regular Ge-Ge bond with 2 added F atoms near the GeO2/Ge(001) interface, 1.1 Å on the germanium side of interface no. 1
functional: HSE06 hybrid DFT
remark: one site in one model; this method missed its lab check
isotropic Ge-73 hyperfine coupling of the atom with the most spin (charge state +1): -151.0 MHz